Ca substituting for Y in tetragonal YC2 (I4/mmm) (1 in 8) was studied in r²SCAN, where its average DOS within approximately ±0.4 eV of the Fermi level equals 0.236 states/eV per atom. WSSe (Pm) was studied in PET-OMAD-S (machine-learned potential) (remark: doubtful: it includes the strain energy of another functional's geometry), where its formation energy equals -0.75 eV per atom. Within GGA-PBEsol, Co3S4 (I41/amd) is found to have an average DOS within approximately ±0.4 eV of the Fermi level of 0.595 states/eV per atom. Within GGA-PBEsol, the neutral N vacancy (V_{N}) (site 1 of 4) in tritin tetranitride (P31c) (28-site supercell) (remark: doubtful) is found to have a total magnetic moment per cell of 0.155 μB and a largest single-site spin moment (m_max) of 0.028 μB.